{"compound": "Bi3Te2Se", "space_group": "P-3m1", "system": "neutral Te_Se defect, supercell size: 36 atoms, reference: pure elements", "method": "HSE06 hybrid DFT", "remark": "doubtful: it includes the strain energy of another functional's geometry", "formation energy E_f [eV]": 0.42}